Calculated properties

MoRuNi2 in I-4m2, No. 119 | DFT-HSE06 | elastic modulus C13 232.0 GPa | elastic modulus C33 415.6 GPa | elastic modulus C44 144.4 GPa | Poisson's ratio νH in the Hill approximation 0.320 | polycrystalline P-wave velocity 6.415 km/s | polycrystalline shear wave velocity 3.298 km/s
ScCuOTe in P4/nmm, No. 129 | DFT-PBEsol | elastic modulus C13 53.78 GPa | elastic modulus C33 137.6 GPa | elastic modulus C44 25.72 GPa | Poisson's ratio νH in the Hill approximation 0.311 | polycrystalline P-wave velocity 4.738 km/s | polycrystalline shear wave velocity 2.480 km/s
KAlSe2 in R-3m | BEEF-vdW | elastic modulus C13 19.56 GPa | elastic modulus C33 82.20 GPa | elastic modulus C44 23.88 GPa | Poisson's ratio νH in the Hill approximation 0.254 | polycrystalline P-wave velocity 4.508 km/s | polycrystalline shear wave velocity 2.588 km/s
Sc2In2AlN5 in R-3m, No. 166 | DFT-PBEsol | elastic modulus C13 102.1 GPa | elastic modulus C33 406.2 GPa | elastic modulus C44 106.8 GPa | Poisson's ratio νH in the Hill approximation 0.258 | polycrystalline P-wave velocity 7.672 km/s | polycrystalline shear wave velocity 4.383 km/s
PtNi2Co3 in P4/mmm | DFT-PBEsol | elastic modulus C13 185.4 GPa | elastic modulus C33 304.1 GPa | elastic modulus C44 160.4 GPa | largest on-site spin moment 1.748 Bohr magnetons | Poisson's ratio νH in the Hill approximation 0.285 | polycrystalline P-wave velocity 5.782 km/s
CsY2TlTe4 in P-6m2, No. 187 | DFT (LDA) | elastic modulus C13 26.12 GPa | elastic modulus C33 69.09 GPa | elastic modulus C44 25.69 GPa | Poisson's ratio νH in the Hill approximation 0.265 | polycrystalline P-wave velocity 3.229 km/s | polycrystalline shear wave velocity 1.827 km/s
LaTeF in P-6m2, No. 187 | DFT-r2SCAN | elastic modulus C13 34.06 GPa | elastic modulus C33 121.0 GPa | elastic modulus C44 39.06 GPa | Poisson's ratio νH in the Hill approximation 0.267 | polycrystalline P-wave velocity 4.356 km/s | polycrystalline shear wave velocity 2.456 km/s
ZrZnGa2 in P4/mmm | DFT-HSE06 | elastic modulus C13 60.17 GPa | elastic modulus C33 222.1 GPa | elastic modulus C44 67.95 GPa | Poisson's ratio νH in the Hill approximation 0.226 | polycrystalline P-wave velocity 5.296 km/s | polycrystalline shear wave velocity 3.153 km/s